Computed values

formula & symmetry & case & functional & remark & result \\
\hline
(101) face of alpha-cristobalite SiO2 carrying 4.9 hydroxyls per square nanometre as single silanols & - & C atom (in C4H10AlO4; bonded to H, O and 2 C) of the adsorbed product of the step O-AlMe(OiPr)* + O3 → O-Al(OiPr)(CH2-OOOH)* (earlier: AlMe2(OiPr) monomer binds at O-H and loses Me as CH4), surface coverage 0.61 nm⁻² & HSE06 ΔSCF on r2SCAN+rVV10 geometries & its lab check passed, but had no case like this; the product may have lower forms & C 1s XPS binding energy referred to the vacuum level of the surface before adsorption and calibrated to a single measured peak 291.93 eV \\
InGaZnO4 (amorphous, quench rate = 3 K/ps) & - & O atom (bonded to 1 Ga and 2 Zn at 1.79 to 1.95 Å), quenched, defect-free, sample ID 4 & LAK on r2SCAN geometries & such values missed their lab check; a learned potential made the glass & ¹⁷O quadrupolar coupling constant C_Q 3.26 MHz \\
adsorbed SiF4 on fluorinated monoclinic-phase HfO2(001) with a bridging F density of 7.6 nm⁻² & - & coverage 0.95 × 10¹⁴ cm⁻², molecular state & r2SCAN+rVV10 & not checked against measurements; one of several forms of this termination; the surface is metastable, as it has a lower form; at best metastable, as a reacted form is lower in r2SCAN+rVV10 & E_slab+ads − E_slab − E_ads,free -1.19 eV \\
isolated In adatom on Ru(0001) & - & - & RPBE & the same calculation in r2SCAN+rVV10 missed its lab check on barriers & minimum activation energy for surface diffusion by hopping 0.050 eV \\
SiFI2(ads) → SiI2(ads) + F(ads) on Si-terminated PtSi(011) (axes b < a < c) & - & - & harmonic transition-state theory on rev-vdW-DF2 & this method missed its lab check on barriers & log10(k_f/s⁻¹) at 200 °C 6.2; log10(k_f/s⁻¹) at 300 °C 7.3; log10(k_f/s⁻¹) at 400 °C 8.0; log10 of the reverse reaction rate per site in s⁻¹ at unit coverages and 300 °C 3.3 \\
beta-Si3N4 & P63/m & N-site C, 1 × 10²⁰ cm⁻³ defects of charge -1 on N sites (Wyckoff 2c, threefold axis), at 300 K within the relaxation time approximation, without scattering by free carriers & HSE06 (partly with r2SCAN force constants) + T-matrix and Boltzmann transport & the same calculation in r2SCAN missed its lab check on dopants that give free carriers; the defect's scattering is probably a little low; the change in the bonds probably reaches beyond the atoms calculated; this method makes the pure crystal's conductivity far too high & frequency up to which the spectral thermal conductivity integrates to 50% of κ_lat 4.7 THz; cutoff phonon mean free path for 50% accumulation of κ_lat 280 nm \\
(2×1)-reconstructed Si(100) surface with each dimer atom capped by one Cl & - & C atom (in CH3; bonded to 3 H, and to Si of the surface) of reacted GaMe3 (split into C2H6ClGa (with Cl from the slab, with no bond to the surface) and CH3 (on Si)), surface coverage 0.85 nm⁻² & HSE06 ΔSCF on r2SCAN+rVV10 geometries & its lab check passed, but had no case like this; other products may be lower & C 1s XPS binding energy referred to the vacuum level of the surface before adsorption and calibrated to a single measured peak 289.38 eV \\